At the HSE06 on r2SCAN geometries level, a Ga atom (bonded to 4 O; 3.87 Å from the defect) at an O vacancy (charge +2; the missing O was bonded to 1 In and 2 Ga; nearest metals In at 2.3 Å, Ga at 2.5 Å, Zn at 2.9 Å, Ga at 3.1 Å and Ga at 3.5 Å) in low-density amorphous structure of InGaZnO<sub>4</sub> at 5.53 grams per cubic centimetre (remark: such values missed their lab check; a learned potential made the glass) shows a ⁷¹Ga quadrupolar coupling constant C_Q of 12.2 MHz.